| crystal | space group | theory | ΔH_f [eV/atom] |
|---|---|---|---|
| Hf₃Ir₂TaTi₆ | R3m, No. 160 | vdW-DF3-opt2 | -0.42 |